compound & symmetry & case & method & remark & result \\
\hline
Zr$_2$HfMg$_2$ & I4/mmm & - & r2SCAN & - & transport spin polarization (negative if minority spins dominate) 0.00 %; smallest principal plasma frequency 2.94 eV; ħω_p (largest principal component) 4.25 eV; ρ$_{0λ}$ 15.7 10⁻¹⁶ Ω m²; ρλ figure of merit along the optimum axis 12.8 10⁻¹⁶ Ω m²; resistivity times electron mean free path along the axis where the product is largest 28.5 10⁻¹⁶ Ω m² \\
Ti3NbIr2 & Cmmm & - & r2SCAN & - & K$_0$ 208 GPa \\
Ni$_3$SrGe$_2$ & P6$_3$/mmc & (11$\bar{2}$0) slab, treated as non-magnetic & r2SCAN & - & surface energy γ 1.3 J/m² \\
Ag2VO2(PO4) & C2/m & - & r2SCAN+rVV10 & - & E$_{form}$ -1.9 eV per atom \\
Ni$_4$MgO$_8$ & R$\bar{3}$m & - & Boltzmann equation in r2SCAN+U & without scattering by spins & r2SCAN+U Boltzmann-transport phonon thermal conductivity anisotropy factor (highest/lowest direction) at T = 300 K 4.59; lattice thermal conductivity along the least conductive direction at 300 K (r2SCAN+U) 9.70 W/m-K; directionally averaged κ$_L$ at 300 K (BTE, r2SCAN+U) 32.86 W/m-K \\
V$_4$CuLi$_3$O$_{12}$ & C2 & - & the Bethe-Salpeter equation (on r2SCAN's bands) & - & Bethe-Salpeter binding energy E$_b$ of the first singlet exciton 0.718 eV; E(S$_1$) − E(T$_1$) 145.8 meV; first bright exciton's oscillator strength in its most strongly absorbed polarisation 2.31 per nm³; total oscillator strength of the lowest bright exciton 0.77 per nm³; energy of the first non-dark singlet exciton relative to the lowest singlet 49 meV; splitting between the lowest singlet and the lowest bright exciton 159 meV \\
GaMg$_2$AgS$_4$ & I$\bar{4}$2m & - & HISS & - & calculated HISS band gap 3.87 eV; calculated E$_g$^dir − E$_g$ (HISS) 0.05 eV \\
V2Si2O7 & P-1 & - & Boltzmann equation in r2SCAN+U & - & off-diagonal share of the phonon thermal conductivity at 300 K in an r2SCAN+U BTE calculation 5.68 %; mean relative phonon linewidth at 300 K (BTE, r2SCAN+U) 2.19 % \\
In$_4$As$_3$Te & I$\bar{4}$2m & (102) slab & r2SCAN+rVV10 & - & surface energy γ 0.5 J/m² \\
TaMn2Pd9 & P4/mmm & - & r2SCAN & - & mass per unit volume 11.52 g cm⁻³; E$_{hull}$ (compound itself excluded from the hull) 16 meV/atom; atomisation energy per atom 4.71 eV per atom; total DOS at the Fermi energy 0.51 per eV per atom \\
Zn$_2$BaO$_3$ & Cmc2$_1$ & temperature: 300 & self-consistent phonons (a learned potential corrected by r2SCAN, on DFT's structure as the potential relaxed it when warm) & - & SCPH lowest static phonon frequency of the superlattice at 300 K with an interatomic potential corrected to the r2SCAN level -14 cm⁻¹; static ω of the softest cell-doubling phonon (T = 300 K, SCPH, r²SCAN-corrected ML potential) -14 cm⁻¹; static frequency of the lowest Γ-point optical phonon at 300 K from SCPH with an r2SCAN-corrected potential 63 cm⁻¹; anharmonicity measure σ including zero-point motion at 300 K from SCPH with an r2SCAN-corrected potential 0.28; SCPH atomic volume at 300 K using an r2SCAN-corrected potential 15.01 Å³/atom; anharmonicity measure σ^A at 300 K without zero-point motion (SCPH, r2SCAN-corrected potential) 0.27 \\
ZnAg$_2$Rb$_2$ & R$\bar{3}$m & - & r2SCAN & - & volume per atom 41 Å³/atom \\
Cr$_{11}$Mo$_5$ & Pm & - & r2SCAN+rVV10 & - & maximum local magnetic moment 2.40 Bohr magnetons; magnetization 0.01 T; modulus of the electron spin polarization P(E$_F$) 2 % \\
Zr2FeNi6 & C2/m & - & r2SCAN & the magnetic order is undecided & maximum local magnetic moment 2.75 Bohr magnetons; magnetization 0.40 T; modulus of the electron spin polarization P(E$_F$) 28 %; energy of the lowest non-ferromagnetic order relative to the ferromagnetic state 1 meV per magnetic atom \\
CdHgMg$_2$Se$_4$ & I$\bar{4}$2m & - & derived from AMSET without the carriers' screening of phonons (r2SCAN's bands fitted to HSE06's, with spin-orbit coupling), and from the phonons' Boltzmann equation (r2SCAN+rVV10) & - & figure of merit zT at 600 K and optimal hole doping, with κ$_l$ scaled from its 300 K value 0.368 \\
Cd$_3$MgS$_4$ & Pmn2$_1$ & - & r2SCAN+rVV10 & - & magnetic moment per atom 0.0 μ_B/atom \\